Formula & Symmetry & Functional & Remark & net spin moment [μB/atom] \\
\hline
Ba4Hf3O10 & I4/mmm & DFT (r2SCAN) & - & 0.0 \\
Mn6N & C2/m & DFT (r2SCAN) & - & 0.0 \\
IrMoHf$_2$ & Fm-3m & DFT (r2SCAN) & the magnetic order is undecided & 0.1 \\
InCoGe & Pnma & DFT (r2SCAN) & the magnetic order is undecided & 0.1 \\